{"formula": "Cl-Si(100) surface (2×1, 1 Cl on each dimer atom)", "case": "etch step (*Si)2(*SiCl)SiCl + CF3(g) → (*Si)(*SiCl)SiCl(CF3) + *Si• (CF3• breaking the Si-Si back bond), A_cell = 1.18 nm²", "xc": "r2SCAN+rVV10", "remark": "so low a frequency is only rough", "lower bound on the transition state's imaginary frequency [cm-1]": 159}
{"formula": "SiO2(101) (α-cristobalite, 4.9 single silanols/nm²)", "case": "reaction Ga-O-H* + SiCl4 → Ga-O-SiCl3* + HCl (next cycle's ligand exchange; following O-H* + GaMe3 → O-GaMe2* + CH4 and then O-GaMe2* + H2O → O-GaMe(OH)* + CH4 and then O-GaMe(OH)* + H2O → O-Ga(OH)2* + CH4; the grafted Ga is bonded to one O and one OH of the surface), A_cell = 1.63 nm²", "xc": "r2SCAN+rVV10", "remark": "the saddle covers only part of the step; the starting surface has a lower form; so low a frequency is only rough", "lower bound on the transition state's imaginary frequency [cm-1]": 57}